Calculations on the (010) surface of monoclinic cesium potassium osmium oxide Cs<sub>2</sub>K<sub>2</sub>OsO<sub>4</sub> (space group C2/m, monoclinic) (9.6 Å thin film) with HISS yield a maximum atom-resolved spin moment of 1.049 μ_B.